Calculated properties

When Al on Ga's site next to a vacancy of Ga in InGaZnO4 [P2/m] (Ga and Zn ordered in rows, charge -2, spin 1/2, about Cs symmetry, nucleus: O with 1 Al at 1.91 Å and 3 In at 2.21 to 2.24 Å, 2.61 Å from the atom with the most spin) is calculated with DD-PBE0 on HSE06 geometries, the isotropic hyperfine parameter a for ¹⁷O is -5.42 MHz, the ¹⁷O dipolar hyperfine coupling T (A∥ = a_iso + 2T) is -7.12 MHz, the ¹⁷O NQCC is -0.99 MHz and the atomic spin population (Voronoi partitioning) is 0.038 electrons.

When a full inhibitor layer of pyridine (bound by pyridine → C5H4N* + H*) on clean (001) surface of C54-TiSi2 (surface cell area 1.57 nm², 3.8 molecules nm⁻²) is calculated with optB88-vdW//r2SCAN+rVV10 (remark: r2SCAN+rVV10 missed its lab check on layers' densities and losses; the slab has a lower form), the total reaction energy of the layer divided by its number of molecules is -1.42 eV and the reaction energy for returning the most weakly bound molecule to the layer is -0.82 eV.

When LaNi2Sn2 [#129] (DFT-r2SCAN optimised crystal structure) is calculated with LAK + Boltzmann transport with a constant relaxation time (remark: the same calculation in r2SCAN missed its lab check on Hall coefficients for a constant mean free path), the normal Hall coefficient at 295 K (low field along a, negative for n-type conduction) is 2.85 ×10⁻¹⁰ m³/C, the ordinary weak-field Hall coefficient at 295 K with the field along the c axis (negative for electron-like carriers) is -1.03 ×10⁻¹⁰ m³/C and the ordinary Hall coefficient R0 in the weak-field limit at 295 K, averaged over directions (negative for electron-like carriers) is 1.55 ×10⁻¹⁰ m³/C.

When the reaction O-H* + MoCl5 → O-MoCl4* + HCl at a full inhibitor layer of bis(dimethylamino)dimethylsilane (bound by SiMe2(NMe2)2 + H* → SiC4H12N* + C2H7N; 2.0 per nm²) on amorphous TiO2 with 4.1 OH per nm² (1.46 nm² cell, gas at 10 Pa) is calculated with transition-state theory on rev-vdW-DF2//r2SCAN+rVV10 (remark: not checked against measurements; one patch of a glass that a learned potential made; the adsorbed precursor is ionized, so this holds only at about one per cell; with estimated vibrations), the Arrhenius activation energy of the reaction from the adsorbed state at 400 °C is 0.54 eV and the lg(k/s⁻¹) for the reaction starting from the adsorbed state, 400 °C is 8.5.

When an O atom (in C5H8O2; bonded to H and C; donating an H bond to O) of reacted acetylacetone (enol) (turned into C6H11O2 (with CH3 from the slab, on Si)) on α-cristobalite SiO2 (101) with a trimethylsiloxy grafting density of 2.4 nm⁻² and a surface OH density of 2.4 nm⁻² (θ = 0.61 nm⁻²) is calculated with PBEsol ΔSCF on r2SCAN+rVV10 geometries (remark: not checked against measurements; one of several forms of this termination; other products may be lower), the core-level O 1s binding-energy shift (relative to O bonded to H and C in gaseous Hacac) is -1.53 eV.

When gaseous MoCp2(OMe) (name: bis(cyclopentadienyl)(methoxo)molybdenum) is calculated with ωB97M-V without VV10//ωB97X-D3(BJ) (remark: not checked against measurements), the mean static electronic polarisability is 23.2 Å³.

When *PH2 → *PH + *H over Ru(0001) is calculated with rev-vdW-DF2 (remark: not checked against measurements), the ΔrE for separately adsorbed species is -0.68 eV.

We ran RPBE//rev-vdW-DF2 on the reaction Zn(C2H5)(dmap)* → Zn(dmap)* + C2H5* on Cu(111) (dmap: 1-dimethylamino-2-propoxide) (remark: the reactant is unbound in this method, so this means little) and found that its forward barrier Ea,fwd, referenced to the adsorbed reactant is 0.59 eV.

We ran r2SCAN-D4/SMD//B3LYP-D4 on the aqueous Si(OSiH3)(OH)2-OSiH3 + H3PO4 + H3O⁺ reaction (Si–O cleavage, SiO2 cluster model) (associative reaction path, 1 M etchant as a preformed complex, 3 added explicit waters) (remark: this method missed its lab check) and found that its Gibbs energy change ΔG for forming the prereaction complex from the separated reactants at 25 °C is 14.3 kJ/mol, its ΔG of TS1 for Si-O bond formation at 25 °C with respect to the separate reactants is 60.0 kJ/mol, its Gibbs energy change from the separated reactants to the first intermediate (adduct) at 25 °C is 48.5 kJ/mol, its TS2 free energy referenced to the free reactants (H-transfer step, T = 25 °C) is 56.3 kJ/mol, its free energy of intermediate 2 (an adduct) with respect to the isolated reactants at 25 °C is 60.8 kJ/mol and its G_rel of the product complex (25 °C, reference: infinitely separated reactants) is 30.4 kJ/mol.

When the reaction P=O + NH3 → P(NH2)-OH of one molecule with one P=O bond in borophosphosilicate glass (Si28B6P4O75, B:P:Si = 3:2:14) (for one 1.45 Å bond taken as typical, with the attacked P fourfold coordinated by O at 1.45, 1.57, 1.57 and 1.60 Å and the doubly bonded O 1-fold coordinated by P) is calculated with PBE0-D3(BJ) on r2SCAN+rVV10 geometries (remark: not checked against measurements; the glass is a bond-switching model; other bonds change too), the pre-reaction complex (PRC) formation energy from the free gas molecule and the empty glass host is 0.28 eV.

We ran RPBE on Co substituting for Ni at the Σ3 (111)[1-10] symmetric tilt grain boundary in CsCl-type NiAl (one solute atom per 0.57 nm²) (remark: not checked against measurements) and found that its energy change on moving the solute from a substitutional site in bulk NiAl to the most stable segregation site is -0.04 eV.

We ran ωB97M-V//r2SCAN+rVV10 on the etch step (*Si)GeHCl2 → *SiCl + GeHCl(g) (GeHCl leaving) on Si(111) whose top-layer Si atoms each carry one H (1.15 nm² supercell) (remark: not checked against measurements) and found that its reaction energy excluding product desorption is 0.84 eV.

When glide by [100] on the (001) slip plane of SnO2 (tin dioxide) [#136] (glide plane in the 1.60 Å interlayer gap) is calculated with DFT-r2SCAN, the Burgers vector magnitude of the slip is 4.759 Å.

When interstitial H near the interface of SiO2 on Si(110) (3.4 Å into the Si from interface 2, bonded to 2 Si at charge +1, bonded to 1 Si at charge -1) is calculated with DFT-HSE06 (remark: one site in one model; a metastable level; its depth differs with its charge; this method missed its lab check; includes rebonding), the ε_vert(-1→0) − EV(Si) is 0.40 eV, the energy gained by relaxing the defect in charge state 0 from the geometry of charge state -1 is 0.45 eV and the ΔQ = (Σ mi ΔR_i²)^½ between charge states 0 and -1 is 5.4 amu^½ Å.

We ran rev-vdW-DF2//r2SCAN+rVV10 on the reaction In(HCOO)* + 2 F* → In vacancy + InF2(HCOO)(g) at a top In atom (originally bonded to 3 O and 3 F) on surface-fluorinated bixbyite In2O3(111) (F coverage: 3.4 atoms/nm²) (1.78 nm² supercell) (remark: not checked against measurements; a state may be metastable) and found that its energy to desorb the etch product is 4.91 eV.

We ran LAK on r2SCAN geometries on a Zn atom (neighbours O at 1.93, 2.03, 2.03 and 2.05 Å; nearest metal Ga at 2.73 Å; 4.69 Å from the defect) at an O vacancy (charge +1; the missing O was bonded to 1 In, 1 Ga and 2 Zn; nearest metals Ga at 1.6 Å, Zn at 1.8 Å, In at 2.6 Å, Zn at 2.8 Å and Ga at 3.4 Å) in amorphous In-Ga-Zn-O (In:Ga:Zn = 1:3:2) (remark: not checked against measurements; a learned potential made the glass; the isotropic part lacks core polarization; this form is never the stable one in HSE06) and found that its isotropic ⁶⁷Zn hyperfine coupling constant is 10.6 MHz, its principal value of A(⁶⁷Zn) with the smallest magnitude is 9.5 MHz, its ⁶⁷Zn hyperfine coupling Ayy (intermediate-magnitude principal value) is 10.0 MHz and its ⁶⁷Zn hyperfine principal value (largest in magnitude) is 12.4 MHz.

When CH3N adsorbed on Mo(110) is calculated with r2SCAN+rVV10//rev-vdW-DF2 (remark: the same calculation in rev-vdW-DF2 missed its lab check), the energy of formation from CH4(g), NH3(g) and H2(g) is -0.62 eV.

When GaMe3 adsorbed on Si0.5Ge0.5(100), with OH on each dimer's Si and H on its Ge, on alternate sides of the row (molecularly adsorbed at 0.82 per nm²) is calculated with r2SCAN+rVV10 (remark: one random arrangement of the alloy), the length of the shortest adsorbate-to-surface Ga-O bond is 2.17 Å and the largest Ga-C bond length change, adsorbed minus free molecule is 0.029 Å.

When gaseous MoO2(acac)⁺ (singlet, cation of: (acetylacetonato)dioxomolybdenum) is calculated with ωB97X-D3(BJ), the zero-point energy is 3.284 eV.

When solid Zr(C14H20NSi2)(NMe2) (C14H20NSi2 has SMILES C[Si](C)([N-][Si](C)(C)[c-]1cccc1)[c-]1cccc1) (molecular crystal in the P21/c structure, primitive cell of 4 formula units) is calculated with r2SCAN-D4//rev-vdW-DF2 (remark: the same calculation in rev-vdW-DF2 missed its lab check on differences between like compounds), the static sublimation energy without vibrational contributions is 105.6 kJ/mol, the heat of sublimation at 298 K (approximated as static energy − 2RT) is 100.7 kJ/mol and the static sublimation energy (D4 dispersion term only) is 72.2 kJ/mol.

We ran PBE0-D3(BJ)//ωB97X-D3(BJ) on gas-phase dissociative attachment (e + ZnF(OH) → OH + ZnF⁻) (remark: not checked against measurements) and found that its 0 K thermochemical limit for the reaction is 2.09 eV.

We ran PBE0-D3(BJ)//ωB97X-D3(BJ) on the gas-phase ion-pair formation e⁻ + Mn(MeCp) → Mn⁺ + MeCp⁻ + e⁻ (remark: not checked against measurements) and found that its 0 K thermochemical limit for the reaction is 8.05 eV.

When a cluster of 4 Cu atoms on the bare GaN(10-10) surface (most stable structure located, not reacted with the substrate) is calculated with r2SCAN+rVV10 (remark: this method missed its lab check; the flat form isn't level), the energy gain per atom on clustering of isolated adatoms (positive if clustering is favorable) is 0.60 eV, the dissociation energy for loss of one atom as an isolated adatom is 0.71 eV, the energy per atom relative to the bulk metal is 1.00 eV, the cohesive energy per atom of the adsorbed cluster, including its bonding to the surface, vs. free atoms (positive = bound) is 3.13 eV and the E_frag (2 + 2 atoms, fragments adsorbed) is 1.01 eV.

When Rh(CH2CHCH2)3* dissociation into Rh(CH2CHCH2)2* and CH2CHCH2* on O-precovered Rh(111) (10.2 O/nm²) (supercell area of 1.57 nm²) is calculated with harmonic transition-state theory on r2SCAN+rVV10//rev-vdW-DF2 (remark: the same calculation in rev-vdW-DF2 missed its lab check on clean surfaces' barriers; the path may rise further; only an estimate, as no saddle converged; the slab's lower magnetic state isn't used; may be too fast, as any rise to the separated fragments isn't counted), the log10(k1/s⁻¹), forward step, T = 200 °C is 11.0, the log10(k1/s⁻¹), forward step, T = 300 °C is 11.3 and the log10(k1/s⁻¹), forward step, T = 400 °C is 11.5.